Calculated properties

1. Cd2Sn2SbP3 (C2), tin-119 Mössbauer spectra: r²SCAN+rVV10 Sn Mössbauer isomer shift with respect to CaSnO3 or SnO2 1.72 mm/s, quadrupole splitting (QS) at the Sn site 0.17 mm/s, zz component of the Sn electric-field-gradient tensor in its principal axis system -1.97 ×10²¹ V/m², (V_xx − V_yy)/V_zz at the Sn site 0.67
2. NiCuSn2 (P-3m1), tin-119 Mössbauer spectra: r2SCAN Sn Mössbauer isomer shift with respect to CaSnO3 or SnO2 1.92 mm/s, quadrupole splitting (QS) at the Sn site -0.67 mm/s, zz component of the Sn electric-field-gradient tensor in its principal axis system 8.14 ×10²¹ V/m², (V_xx − V_yy)/V_zz at the Sn site 0.00